{"compound": "Hf1 N6 Nb1 Ti4", "space_group": "#123", "method": "HSE06", "remark": "doubtful: it includes the strain energy of another functional's geometry", "formation energy [eV per atom]": -1.7}
{"compound": "Ni2 Sb1 Sn1", "space_group": "#187", "method": "r2SCAN", "formation energy [eV per atom]": -0.3}
{"compound": "Hg3CdS2Se2", "space_group": "Cmm2", "method": "LDA", "formation energy [eV per atom]": -0.3}
{"compound": "Ag2 Pb1 S2", "space_group": "#164", "method": "PBEsol", "formation energy [eV per atom]": -0.2}